DFT results

Q: What does harmonic transition-state theory on RPBE//rev-vdW-DF2 give for the reaction SiI3OCH(CH2N(CH3)2)(CH3)* → dmap* + SiI3* on Ni/Si-terminated NiSi(111) (dmap: 1-dimethylamino-2-propoxide) (remark: a lower path, on which other bonds change too, may exist; it probably has a faster way to split; only an estimate, as no saddle converged)?
A: The log10(k<sub>f</sub>/s⁻¹) at 200 °C is -4.0, the log10(k<sub>f</sub>/s⁻¹) at 300 °C is -1.2, the log10(k<sub>f</sub>/s⁻¹) at 400 °C is 0.8, the log10 of the reverse reaction rate per site in s⁻¹ at unit coverages and 300 °C is -9.7 and the reactive sticking coefficient at 300 °C (log10) is -22.6.

Task: estimate the HSE06 on r²SCAN+rVV10 cells result for am-TeO<sub>2</sub> (remark: a learned potential made the glass).
Answer: calculated E<sub>LUMO</sub> − E<sub>HOMO</sub>, including tail states 3.91 eV

Task: estimate the transition-state theory on HSE06-D3(BJ)//r²SCAN+rVV10 with a CCSD(T) cluster correction result for the etch step (*Si)2(*SiCl)SiCl + HF(g) → (*Si)2(*SiCl)SiF + HCl(g) (HF replacing Cl) on (2×1) Si(100) with one chlorine atom chemisorbed on each atom of the surface dimers (1.18 nm² cell) (remark: r2SCAN+rVV10 missed its lab check on barriers).
Answer: log10 of the forward rate per vacant site (s⁻¹) from the gas at a reactant partial pressure of 1 Torr and 25 °C -17.3, log10 of the forward rate per vacant site (s⁻¹) from the gas at a reactant partial pressure of 1 Torr and 250 °C -8.6, log10 of the forward rate per vacant site (s⁻¹) from the gas at a reactant partial pressure of 1 Torr and 600 °C -3.9 and log10 of the rate constant in s⁻¹ for reaction from the adsorbed state at 25 °C -10.9

Task: estimate the r²SCAN result for interstitially incorporated Ru in amorphous Zn<sub>2</sub>SiO<sub>4</sub> (charge +2, mean over cells) (remark: a learned potential made the glass).
Answer: Q<sub>Bader</sub>(Ru) at the initial minimum of the migration path 1.19 e, total magnetisation at the starting point of the migration path 2 Bohr magnetons, closest-atom distance from Ru at the starting site for migration 1.99 angstrom and strain energy of the glass in the initial state of migration 3.89 eV

Task: estimate the r²SCAN result for an O atom (neighbours Ga at 1.85 Å (which has 5 O), In at 2.13 Å (5 O), In at 2.20 Å (5 O), In at 2.21 Å (6 O); 2.43 Å from the defect) at interstitial H (charge -1; as H on metal; nearest metals In at 2.0 Å, In at 2.0 Å, In at 2.5 Å, In at 3.0 Å and Zn at 3.1 Å) in amorphous mixed oxide of indium, gallium and zinc in the atomic proportions 10:1:1 (remark: such values missed their lab check; a learned potential made the glass; usually not the lowest form at this charge).
Answer: nuclear quadrupole coupling constant C_Q of ¹⁷O -2.15 MHz and EFG tensor asymmetry 0.59

Task: estimate the optB88-vdW//rev-vdW-DF2 result for CHC(ads) → C2(ads) + H(ads) on Si-terminated TaSi<sub>2</sub>(10-12) (remark: the same calculation in rev-vdW-DF2 missed its lab check).
Answer: E<sub>a</sub> from the adsorbed reactant 1.75 eV

Q: What does r²SCAN-D4//ωB97X-D3(BJ) give for the gas-phase electron-impact dissociative ionization C<sub>2</sub>H<sub>3</sub>Cl + e⁻ → CH<sub>2</sub>⁺ + CHCl + 2e⁻ (parent molecule: chloroethylene) (remark: a ground state's spin is unsure)?
A: The thermodynamic threshold energy at 0 K is 17.31 eV.

Task: estimate the rev-vdW-DF2//r²SCAN+rVV10 result for the etch step (*GeH)(*Si)2SiF + HF(g) + H2O(g) → (*GeH)(*Si)SiF2 + *SiH + H2O(g) (HF breaking the Si-Si back bond, with H2O as the proton's relay) on (2×1)-reconstructed Si<sub>0.5</sub>Ge<sub>0.5</sub>(100) surface with each dimer atom terminated by one hydrogen atom (at the Si that starts bonded to F at 1.62, Si at 2.35, Si at 2.36 and Ge at 2.46 Å, whose 2.36 Å bond breaks, 1.22 nm² cell) (remark: r2SCAN+rVV10 missed its lab check on barriers; one random arrangement of the alloy).
Answer: intrinsic activation barrier (referenced to the adsorbed reactants) 1.17 eV, saddle-point energy relative to the separated-reactant asymptote 0.30 eV and reverse activation energy relative to the adsorbed products 1.45 eV

Task: estimate the r²SCAN result for a Ga atom (bonded to 4 O; 3.67 Å from the defect) at an O vacancy (charge 0; the missing O was bonded to 3 In and 1 Ga; nearest metals In at 1.5 Å, In at 2.1 Å, In at 2.4 Å, Ga at 2.8 Å and In at 3.7 Å) in amorphous InGaZnO<sub>4</sub> cooled from the melt at 270 K/ps (remark: not checked against measurements; a learned potential made the glass; with the core hole its sign may differ).
Answer: initial-state chemical shift of the Ga 1s binding energy from its mean in the defect-free film 0.07 eV and change in the atom's initial-state Ga 1s binding energy on introducing the defect -0.06 eV

Task: estimate the rev-vdW-DF2 result for subsurface interstitial N under the Ru(10-10) surface (1.4 N atoms/nm², most stable site 2.15 to 4.3 Å deep).
Answer: maximum displacement of the host atoms 0.19 angstrom and deformation energy E<sub>def</sub> of the host lattice 0.85 eV

Q: What does r²SCAN+rVV10 give for antipolar orthorhombic (Pbca) HfO<sub>2</sub> with Si on 6.25% of cation sites and uncompensated O vacancies on 1.56% of O sites (stress-free, one quasi-random Hf30Si2O63 cell)?
A: The volume per cation site is 32.71 Å3.

Q: What does B3LYP-D4/C-PCM with no outer waters give for the [Ni(C<sub>3</sub>H<sub>2</sub>O<sub>4</sub>)(OH)(H<sub>2</sub>O)<sub>3</sub>]⁻ anion in water (octahedral, triplet, ligand bound by 2 carboxyl O; ligand, in any protonation state: malonate)?
A: The length of the O–H bond to the most positive H atom is 0.971 angstrom, the zero-point energy correction is 366.8 kJ/mol and the nickel coordination number (CN) is 6.

Q: What does harmonic transition-state theory on rev-vdW-DF2 give for the surface reaction CH<sub>2</sub>CHCCH_ads → CHCHCCH_ads + H_ads on CoSi<sub>2</sub>(110), Co/Si termination (remark: this method missed its lab check on barriers)?
A: The log10(k<sub>f</sub>/s⁻¹) at 200 °C is 6.8, the log10(k<sub>f</sub>/s⁻¹) at 300 °C is 7.8, the log10(k<sub>f</sub>/s⁻¹) at 400 °C is 8.6, the log10 of the reverse reaction rate per site in s⁻¹ at unit coverages and 300 °C is 6.4 and the reactive sticking coefficient at 300 °C (log10) is 0.0.

Task: estimate the HSE06 ΔSCF on r²SCAN geometries result for an O atom (neighbours Zn at 2.02 Å (which has 4 O), Ga at 2.10 Å (5 O), In at 2.22 Å (6 O), In at 2.24 Å (6 O)) in amorphous mixed oxide of indium, gallium and zinc in the atomic proportions 3:1:2 (defect-free, quenched sample 2) (remark: not checked against measurements; a learned potential made the glass).
Answer: ΔE<sub>B</sub>(O 1s) with respect to the pristine-film O average -0.18 eV

Q: What does transition-state theory on optB88-vdW//r²SCAN+rVV10 give for the reaction [C2H3O2]* + Hf(OiPr)4 → OiPr* + [C2H3O2]Hf(OiPr)3 (Hf(OiPr)4 = tetraisopropoxohafnium) at a full inhibitor layer of acetic acid (bound by AcOH + NH2* → C2H3O2* + NH3; 4.3 per nm²) on a-Si<sub>3</sub>N<sub>4</sub> with 4.3 NH<sub>2</sub>/nm² and 4.3 NH/nm² (1.16 nm² cell, gas at 10 Pa) (remark: not checked against measurements; crowded by its periodic images; its edge-sharing tetrahedra may be unusually reactive; one patch of a glass that a learned potential made; the slab has a lower form; with estimated vibrations)?
A: The common logarithm of the forward reaction rate coefficient (per second, from the adsorbed state) at 250 °C is -11.8.

Q: What does PBE0-D3(BJ)//ωB97X-D3(BJ) give for the gas-phase dissociative electron attachment e⁻ + HfCp2Me → HfCp2⁻ + CH3 (remark: not checked against measurements)?
A: The thermodynamic threshold energy at 0 K is 2.80 eV.

Q: What does r²SCAN give for polar orthorhombic (Pca21) HfO2 with Ce on 6.25% of the cation sites ((111) film at -2% biaxial strain, one quasi-random Hf30Ce2O64 cell, uniform polarization reversal through the tetragonal structure) (remark: the same calculation in r2SCAN+rVV10 missed its lab check; the tetragonal structure is distorted; real films switch at far lower fields)?
A: The homogeneous-switching coercive field from the path's steepest slope, forward is 24.9 MV/cm and the E<sub>c</sub> (intrinsic, max. path slope, backward) is 14.2 MV/cm.

Q: What does r²SCAN+rVV10 on rescaled r²SCAN geometries give for He bound to the N vacancy in TaN in P-6m2, #187 (He next to 2 N and 4 Ta, including the vacancy's formation, He taken from He gas, removed N referred to the pure element) (remark: not checked against measurements)?
A: The energy of solution ΔE<sub>sol</sub> (ZPE not included) is 8.91 eV and the zero-point-corrected dissolution energy (zero-point term from r²SCAN) is 9.01 eV.

Q: What does ωB97X-D3(BJ) give for gaseous P(NMe2)2⁻ (singlet, anion of: bis(dimethylamido)phosphorus)?
A: The P–N distance (center to ligand) is 1.769 angstrom and the θ_N-P-N is 105 °.

Task: estimate the r²SCAN+rVV10 result for germanium-doped Hf<sub>0.5</sub>Zr<sub>0.5</sub>O<sub>2</sub>, monoclinic P21/c polymorph, 6.25% cation-site doping (clamped to the polar phase's (001) plane at +2% biaxial strain, in its own lowest orientation, one quasi-random Hf15Zr15Ge2O64 cell).
Answer: average QTAIM atomic charge of Ge 2.52 e, average QTAIM atomic charge of Hf 2.72 e, average QTAIM atomic charge of Zr 2.69 e and average QTAIM atomic charge of O -1.35 e

Q: What does transition-state theory on rev-vdW-DF2//r²SCAN+rVV10 give for pyridine adsorbed on bare TiN(100) (1.16 nm² cell) (remark: not checked against measurements)?
A: The Arrhenius activation energy E<sub>a</sub>,des for desorption of the intact molecule, T = 250 °C is 0.90 eV, the log10(k<sub>des</sub>/s⁻¹) for molecular desorption at 150 °C is 7.4, the log10(k<sub>des</sub>/s⁻¹) for molecular desorption at 250 °C is 9.5, the log10(k<sub>des</sub>/s⁻¹) for molecular desorption at 350 °C is 10.9 and the log10(k<sub>des</sub>/s⁻¹) for molecular desorption at 450 °C is 11.8.

Task: estimate the B3LYP-D4/C-PCM with no outer waters result for the [Ge(HO<sub>2</sub>)(OH)<sub>4</sub>]⁻ anion in water (trigonal bipyramidal, singlet, ligand bound by 1 O, protonated at O; ligand, in any protonation state: peroxide).
Answer: bond length between Ge and the ligand O atom 1.954 angstrom, min. bond length (Ge-OH) 1.817 angstrom and Ge–OH bond length (max) 1.860 angstrom

Task: estimate the HSE06 (partly with r²SCAN force constants) + T-matrix and Boltzmann transport result for an As substitutional on B in zinc blende BN (charge +2, no free-carrier scattering) (remark: the same calculation in r2SCAN missed its lab check on dopants that give free carriers; the defect's scattering is probably a little low; from a small supercell, whose images affect the defect strongly).
Answer: k<sub>L</sub> (300 K, defect conc. 1e17 cm⁻³) 900 W/m-K, k<sub>L</sub> (300 K, defect conc. 1e18 cm⁻³) 862 W/m-K, κ<sub>L</sub> at 300 K with 1 × 10¹⁹ defects/cm³ 695 W/m-K, lattice thermal conductivity (LTC) with 1 × 10^20 defects/cm^3 at T = 300 K 364 W/m-K and lattice thermal conductivity at 300 K for a defect concentration of 1 × 10²¹ cm⁻³ 114 W/m-K

Task: estimate the HSE06 on r²SCAN geometries result for an O atom (bonded to 2 Ga and 1 Zn at 1.82 to 2.05 Å) in amorphous mixed oxide of indium, gallium and zinc in the atomic proportions 1:2:1 (defect-free, quenched sample 3) (remark: such values missed their lab check; a learned potential made the glass).
Answer: nuclear quadrupole coupling constant C_Q of ¹⁷O 5.02 MHz

Q: What does transition-state theory with Eckart tunneling on ωB97M-V//ωB97X-D3(BJ) give for the gas-phase oxidative addition Ru(chd)(CO)2 + HCl → RuH(chd)Cl(CO)2 (chd: 1,3-cyclohexadiene) (remark: this method missed its lab check on rates; part of the path wasn't followed, so the barrier may be higher; a lower saddle may exist; overstated, as the saddle lies below the reactants; may be far slower at low pressure)?
A: The base-10 logarithm of the high-pressure-limit probability of reaction per collision at 100 °C is -1.3, the base-10 logarithm of the high-pressure-limit probability of reaction per collision at 200 °C is -1.9, the base-10 logarithm of the high-pressure-limit probability of reaction per collision at 300 °C is -2.3 and the base-10 logarithm of the high-pressure-limit probability of reaction per collision at 400 °C is -2.6.

Task: estimate the r²SCAN+rVV10 result for polar orthorhombic (Pca21) ZrO<sub>2</sub> with Ce on 6.25% of the cation sites ((001) film at +2% biaxial strain, one quasi-random Zr30Ce2O64 cell).
Answer: average Born effective charge of Ce 5.52 e, average Born effective charge of Zr 5.40 e and average Born effective charge of O -2.70 e

Task: estimate the PBEsol on rescaled r²SCAN geometries result for the N-S pair (interstitial N and S off-centre on a vacant Al site) in Al in Fm-3m (108-site supercell, 3.15 Å apart, sharing no host neighbours, N beside 4 Al, S beside 3 Al) (remark: not checked against measurements; takes r2SCAN's k-mesh correction, which is too large for this functional; may include binding to the vacancy beside S).
Answer: E<sub>b</sub> (positive if bound) 0.371 eV

Task: estimate the optB88-vdW//rev-vdW-DF2 result for the surface reaction SiHF<sub>2</sub>(a) → SiHF(a) + F(a) on the Si termination of hexagonal MoSi<sub>2</sub>(10-11) (remark: the same calculation in rev-vdW-DF2 missed its lab check; the surface itself rearranges; a pose with a barely broken bond is lower).
Answer: E<sub>a</sub> from the adsorbed reactant 0.01 eV

Q: What does PBEsol ΔSCF on r²SCAN+rVV10 geometries give for a surface Mo atom (bonded to 10 Mo, and to Hf of the adsorbate; 0.1 Å below the adsorbate-free surface's top heavy atom) beside intact adsorbed Hf(OMe)4 on bare Mo(110) surface (coverage 0.89 per nm²) (remark: its lab check passed, but had no case like this)?
A: The Mo 3d5/2 core-level binding energy (CLBE, Fermi-level reference, aligned to one measured peak) is 227.41 eV and the Mo 3d5/2 chemical shift referenced to the substrate's own Mo 3d5/2 line is -0.49 eV.

Q: What does RPBE ΔSCF on r²SCAN+rVV10 geometries give for an O atom (bonded to C, and to Ti of the surface; one of 2 alike) of intact adsorbed W(CO)6 on clean (001)-oriented C54 TiSi<sub>2</sub> surface (coverage 0.64 per nm²) (remark: its lab check passed, but had no case like this; the thin slab distorts; the surface is metastable, as it has a lower form; at best metastable, as a reacted form is lower)?
A: The O 1s core-level binding energy (CLBE, Fermi-level reference, aligned to one measured peak) is 530.27 eV.

Task: estimate the transition-state theory on PBE0-D3(BJ) result for the gas-phase reaction Hf(MeCp)2Me(OMe) + H2O → Hf(MeCp)2(OH)(OMe) + CH4 (remark: not checked against measurements; the barrier from the reactants' complex may be much higher).
Answer: log10 of the rate per molecule in s⁻¹ at a co-reactant partial pressure of 100 Pa and 200 °C -4.3, log10 of the rate per molecule in s⁻¹ at a co-reactant partial pressure of 100 Pa and 300 °C -3.2 and log10 of the rate per molecule in s⁻¹ at a co-reactant partial pressure of 100 Pa and 400 °C -2.4

Q: What does transition-state theory on optB88-vdW//r²SCAN+rVV10 (no better than guessing on published processes) give for the initial uptake of tricarbonyl(trimethylenemethane)ruthenium after the inhibitor butylamine (100 Pa; a layer with a one-molecule gap in each cell wherever it stays) on clean ruthenium (0001) versus OH-terminated amorphous SiO<sub>2</sub> (4.1 OH/nm²) (precursor at 10 Pa) (remark: r2SCAN+rVV10 missed its lab check on sticking probabilities; first steps on ideal surfaces, not a film's selectivity; one patch of a glass that a learned potential made; the limits are for a further step that takes 1 s or no time; the reference surface relaxed to a lower form; the slab has a lower form; this approach missed its lab check on selectivity; uptake on Ru(0001) may be too high)?
A: The lower limit of log10 r<sub>uptake</sub>(Ru(0001)) − log10 r<sub>uptake</sub>(SiO<sub>2</sub>) at 250 °C is 4.7, the lower limit of log10 r<sub>uptake</sub>(Ru(0001)) − log10 r<sub>uptake</sub>(SiO<sub>2</sub>) at 350 °C is 4.8, the upper limit of log10 of the uptake rate on Ru(0001) over that on SiO<sub>2</sub> at 250 °C is 6.9 and the upper limit of log10 of the uptake rate on Ru(0001) over that on SiO<sub>2</sub> at 350 °C is 8.7.